First-principles data

Crystal, Symmetry, Theory, Lattice parameter a [angstrom], Unit-cell parameter b [angstrom], Lattice parameter c [angstrom]
IrCoSi2, P21, GGA-PBEsol, 4.562, 4.594, 4.579